Simulation summary

amorphous HfO$_{2}$ with 6.7 × 10¹⁴ OH groups/cm², reaction O-AlCl2* + H2O → O-AlCl(OH)* + HCl (co-reactant's ligand exchange; following O-H* + AlCl3 → O-AlCl2* + HCl; the grafted Al is bonded to one O and one OH of the surface), 1.19 nm² surface cell by transition-state theory on r2SCAN+rVV10 (remark: this method missed its lab check on barriers; a lower path may exist; one patch of a glass that a learned potential made; the barrier may be largely the molecule's release from another site; the products lie above the transition state) → log10 of the number of barrier crossings per second per free site from the gas at 1 Torr and 200 °C -0.5, log10 of the number of barrier crossings per second per free site from the gas at 1 Torr and 300 °C -0.1, log10 of the number of barrier crossings per second per free site from the gas at 1 Torr and 400 °C 0.3, base-10 logarithm of the forward reaction rate constant (s⁻¹) from the adsorbed complex at 100 °C -2.5, base-10 logarithm of the forward reaction rate constant (s⁻¹) from the adsorbed complex at 200 °C 0.9, base-10 logarithm of the forward reaction rate constant (s⁻¹) from the adsorbed complex at 300 °C 3.1
the reaction HfNI3* + H* → HfNI2* + HI* on Hf/N-terminated HfN(100) by RPBE//rev-vdW-DF2 (remark: freeing the products takes more than this barrier; a much lower path may exist; the path's real top is probably higher; only an estimate, as no saddle converged; a reactant or product has no intact minimum) → E$_{TS}$ − E$_{IS}$, with the reactants adsorbed separately as the initial state 2.60 eV